First-principles data

SnSb3 in Pmm2 by r2SCAN+rVV10 => plasma frequency 6.62 eV, rms Fermi velocity 11.1 ×10⁵ m/s, resistivity times mean free path 13.5 ×10⁻¹⁶ Ω m², lowest plasma frequency 5.00 eV, highest plasma frequency 8.54 eV, resistivity times mean free path along best axis 9.39 ×10⁻¹⁶ Ω m²